the gas-phase dissociative electron attachment e⁻ + GaMeI → GaI + CH3⁻
functional: B2GP-PLYP-D3(BJ)//ωB97X-D3(BJ)
remark: not checked against measurements
thermodynamic threshold (T = 0 K): 0.95 eV

dissociative electron capture by gaseous SnF3(NH2) to give SnF2(NH2) + F⁻
functional: B2GP-PLYP-D3(BJ)//ωB97X-D3(BJ)
remark: not checked against measurements
thermodynamic threshold (T = 0 K): 1.25 eV

reaction ZnCl(O2CH)(g) + e⁻ → ZnCl(g) + O2CH⁻(g)
functional: PBE0-D3(BJ)//ωB97X-D3(BJ)
remark: not checked against measurements
thermodynamic threshold (T = 0 K): 0.86 eV

I-loss channel forming CoI⁻ in DEA to gaseous CoI2
functional: B2GP-PLYP-D3(BJ)//ωB97X-D3(BJ)
remark: not checked against measurements; a ground state's spin is unsure
thermodynamic threshold (T = 0 K): 1.61 eV